PET-OMat-S (machine-learned potential) run on Ir3B2 in Imma finished: mean atomic volume = 12 Å³/atom
SCAN+rVV10 run on NiGaO3 in P63/mmc, cell parameters taken from MnGaO3 finished: magnetization M = 0.2 μ_B/atom
PBEsol+DMFT run on Ti2IrCo in R-3m finished: largest lasting magnetic moment of any d shell in the paramagnetic regime = 0.849 μB, maximum short-time (τ = 0) d-shell moment = 1.600 μB, quasiparticle mass enhancement = 2.151
SevenNet-l3i5 (machine-learned potential) run on ZrNb9 in P4/mmm finished: formation energy per atom = 0.0 eV/atom